DFT results

PBEsol run on Y2S3 (R-3c), carriers: electrons, per-atom: 0.1 finished: superconducting transition temperature at a doping of 0.1 electrons per atom = 6.3 K, anisotropic T_c at a doping of 0.1 electrons per atom = 6.9 K, λ_ep (electron-doped, 0.1 e⁻/atom) = 0.71, α²F-weighted log-average phonon energy with 0.1 extra electrons per atom = 15.7 meV